Calculated properties

With PBEsol+DMFT, we obtain for ZrCoSi (Pnma) (biaxial ε∥ = -3%, (100) plane) a max. long-lived d moment (PM state) of 0.127 Bohr magnetons, a largest equal-time local magnetic moment of any d shell of 1.397 Bohr magnetons and a quasiparticle mass enhancement 1/Z of 1.161.